DFT results

PBEsol gives Cd2MgSTe2 [Cm] a Debye characteristic temperature from elastic data of 183.8 K.

PBEsol gives BaAu [P63/mmc] a Debye characteristic temperature from elastic data of 102.3 K.

PBEsol predicts that Sr3SeO6 [R-3] has a Debye characteristic temperature from elastic data of 361.2 K.

PBEsol gives ScGaAlN3 [P63mc] a Debye characteristic temperature from elastic data of 606.2 K.

PBEsol predicts that Pt2CuZn [I4/mmm] has a Debye characteristic temperature from elastic data of 291.9 K.

PET-OMAD-S (machine-learned potential) predicts that CaO2 [C2/c] has a Debye characteristic temperature from elastic data of 533.8 K.

PBEsol predicts that Cu2SiS2Se [Imm2] has a Debye characteristic temperature from elastic data of 353.0 K.

PBEsol predicts that Be2Mg3Se5 [R3m] has a Debye characteristic temperature from elastic data of 273.6 K.

PET-MAD-S 1.6 (machine-learned potential) predicts that YTeF [Cmcm] has a Debye characteristic temperature from elastic data of 260.2 K.

PET-OMat-S (machine-learned potential) gives Rh2Cd3AuZn6 [I4mm] a Debye characteristic temperature from elastic data of 195.5 K.

PBEsol gives CdInGaTe4 [I-4] a Debye characteristic temperature from elastic data of 173.3 K.

HSE06 gives Ti2ZrNi [P4/mmm] a Debye characteristic temperature from elastic data of 400.2 K.